Simulation summary

Compound  Symmetry  System  Method  Result  experiment
Nb5ZrN6  P-3m1  -  PET-OMat-S (machine-learned potential)  V/N 11 Å^3/atom  -
Sc2Ge2Te5  P-3m1  -1% biaxial strain in the (0001) plane  rVV10  harmonic average of the effective mass of holes over crystal directions 0.759 m0; energy difference ΔE with respect to the unstrained lattice 1.523 meV atom⁻¹; avg. in-plane stress (+ = tension) -0.826 GPa  -
Zn3PSb  Pmm2  -  GGA-PBE  density of states within about 0.2 eV of the Fermi energy 0.173 states/eV per atom  -
2H-zinc selenide  -  -  GGA-PBEsol  mass density 5.336 g/cm3; mean distance to the closest neighbouring atom 2.442 angstrom; lattice parameter a 3.982 angstrom; lattice parameter c 6.543 angstrom; mean distance between the selenium site and the 4 closest atoms 2.443 angstrom  density 5.26 g/cm³ (wurtzite, 300 K), a = 3.98, c = 6.53 Å (wurtzite)